Mg2Ge2PAs3 in C2 by vdW-DF-cx -> V/N 24.7 Å3/atom
V2W2C3 in Imm2 by r²SCAN -> V/N 10.7 Å3/atom
AlInZnSe4 in I-4, no. 82 by r²SCAN -> V/N 26.0 Å3/atom
ordered BCl1.5I1.5 in P-6, no. 174, under an applied pressure of 1.5 GPa by optPBE-vdW -> V/N 30.9 Å3/atom